Simulation summary

trigonal Sm2O2S (0001)/anosovite-type Ta3N5 (001)
functional: r2SCAN+rVV10
work of separation: 1.76 J/m²
shortest distance across: 2.01 Å
interface dipole: -0.0958 eV

hexagonal NbN (10-10)/InSe (0001) (P-6m2)
functional: r2SCAN+rVV10
remark: this method failed a lab check: work of separation
work of separation: 0.312 J/m²

cubic Ca3BiN (100)/tetragonal Ca4As2O (001)
functional: r2SCAN+rVV10
work of separation: 1.04 J/m²
shortest distance across: 2.19 Å
interface dipole: -0.591 eV

NaCl-type NaI (100)/monoclinic Ba3P14 (010)
functional: r2SCAN+rVV10
work of separation: 0.221 J/m²
shortest distance across: 2.79 Å
interface dipole: -0.722 eV

cubic LaAlO3 (110)/monoclinic Cu2SnS3 (010)
functional: r2SCAN+rVV10
work of separation: 1.38 J/m²
shortest distance across: 2.17 Å
interface dipole: -1.26 eV

B2 SmRh (110)/hexagonal YGa2 (10-11)
functional: r2SCAN+rVV10
work of separation: 2.27 J/m²
shortest distance across: 2.58 Å
contact potential: -0.657 eV

SiC (100) (F-43m)/cubic Ca3BiN (100)
functional: r2SCAN+rVV10
work of separation: 2.55 J/m²
shortest distance across: 1.64 Å
interface dipole: 2.89 eV

hexagonal WSe2 (0001)/orthorhombic GeSe (100)
functional: r2SCAN+rVV10
work of separation: 0.383 J/m²
shortest distance across: 3.43 Å
interface dipole: -0.0455 eV

tetragonal YB4 (001)/cubic Mo3Ge (100)
functional: r2SCAN+rVV10
work of separation: 4.57 J/m²
shortest distance across: 2.27 Å
contact potential: 0.581 eV

B2 NdCd (111)/B35 CoSn (0001)
functional: r2SCAN+rVV10
work of separation: 3.10 J/m²
shortest distance across: 2.62 Å
contact potential: -0.792 eV

P3121 Se(10-10) on Fd-3m Si(110), fit 2
functional: r2SCAN+rVV10
work of separation: 1.48 J/m²
shortest distance across: 2.23 Å
interface dipole: -0.306 eV

cubic SrTe (100)/tetragonal SnO2 (100)
functional: r2SCAN+rVV10
work of separation: 1.07 J/m²
shortest distance across: 2.35 Å
interface dipole: -2.09 eV

hexagonal AlN (11-20)/orthorhombic MgGeN2 (010)
functional: r2SCAN+rVV10
work of separation: 4.42 J/m²
shortest distance across: 1.86 Å
interface dipole: 0.322 eV

R-3c In5Cl9(10-11) on P63/mmc MoTe2(0001)
functional: r2SCAN+rVV10
work of separation: 0.142 J/m²
shortest distance across: 3.54 Å
interface dipole: 0.0338 eV

orthorhombic P (010)/orthorhombic Si2N2O (010)
functional: r2SCAN+rVV10
work of separation: 0.467 J/m²
shortest distance across: 1.74 Å
interface dipole: -0.447 eV

Pnma MoO3(100) on Fm-3m Mg2Ge(111)
functional: r2SCAN+rVV10
work of separation: 1.37 J/m²
shortest distance across: 1.94 Å
interface dipole: 3.35 eV